First-principles data

Calculations on SnMgS2 (P4mm) (on the lattice of SnCdS2) with DFT-LDA yield a theoretical E_g of 0.15 eV.

Experimentally, unstrained PtS (P42/mmc) has an optical gap of 0.8 eV (300 K, direct). With GFN1-xTB (tight binding), we obtain for tetragonal PtS (P42/mmc, No. 131) (biaxial ε_∥ = +1.5%, (001) plane) (remark: doubtful: it relaxed to a cell whose proportions differ from the given one's by over 8%) a theoretical E_g of 0.00 eV.